{"formula": "ordered LiSrAs0.75P0.25", "sg": "Pm, #6", "xc": "PBEsol+D3(BJ)", "calculated smallest direct gap [eV]": 1.083}
{"formula": "Mg3As2", "sg": "C2/m, #12", "xc": "SOGGA11", "energy of formation [eV/atom]": -0.9, "expt.": "Mg3As2 (phase not stated): formation enthalpy = -88.8 kcal/mol (298 K)"}
{"formula": "NbHfS4", "sg": "P-3m1, #164", "case": "uniaxial strain ε = +1.6% along [1-100]", "xc": "r²SCAN+rVV10", "volume [Å³/atom]": 21}
{"formula": "Cs3SO4Cl", "sg": "P-43m, #215", "xc": "PBEsol", "mean electron mass [m_e]": 0.47}